Crystal, Space group, System, Theory, Remark, Result
Mg4PbSeTe4, I4/mmm, -, PBEsol, -, bulk elastic modulus 50 GPa
Cd2SeTe2Zn, I-4m2, -, PET-MAD-S 1.6 (machine-learned potential), -, elastic tensor component C44 25.37 GPa; isotropic Poisson ratio (VRH) 0.315; longitudinal sound velocity v_l (polycrystalline) 3.488 km/s; v_t (polycrystal) 1.812 km/s; elastic Debye temperature θ_D 192.7 K
TiZrGe, P4/nmm, -, r2SCAN, -, volumetric mass density 6.343 g/cm^3; mean NN distance 2.647 angstrom; cell parameter a 3.868 angstrom; lattice constant c 7.411 angstrom; ⟨d⟩ from the Zr site to its 8 NNs 2.812 angstrom
Zr2NbAu, P4/mmm, -, PET-MAD-S 1.6 (machine-learned potential), -, formation energy -0.32 eV atom⁻¹
MgTa2S6, Imm2, -, MACE-MPA-0 (machine-learned potential), -, formation energy -0.81 eV atom⁻¹
ordered Mg1.5Zn0.5Cu, Cmmm, constrained to the Mg3Au2Zn lattice, MS-PBEl, -, density of electronic states g(E) within roughly 0.2 eV on either side of the Fermi level 0.306 states/eV per atom
B5As2P3, R3m, -, r2SCAN, -, formation energy -0.31 eV atom⁻¹
LuZnAsO, P4/nmm, -, r2SCAN, -, atomic volume 16.6 Å^3/atom
antifluorite Na2O, -, -, PBEsol, without LO-TO splitting, highest-frequency Γ mode without LO–TO splitting 281 cm-1
PoSe2, C2/m, -, PET-MAD-S 1.6+D3(BJ) (machine-learned potential), -, bulk elastic modulus 26 GPa
Al3NbPd2, P4/mmm, -, TM, -, formation energy -0.67 eV atom⁻¹
BaLaP2Pd2, P-3m1, under 3 GPa pressure, r2SCAN, without LO-TO splitting, highest-frequency Γ mode without LO–TO splitting 290 cm-1
BaMgRb2Sb2, P-4m2, -, PBEsol, -, bulk elastic modulus 18 GPa
Br4CrRb2, I4/mmm, -, HSE06, -, atomic volume 35.4 Å^3/atom
argutite (GeO2), -, "+3% shear, axes [001] and [110]", vdW-DF-C09, -, strain energy 3.558 meV atom⁻¹; τ 3.858 GPa
Pt2SiZn2, P-3m1, -, r2SCAN+SOC, -, formation energy -0.51 eV atom⁻¹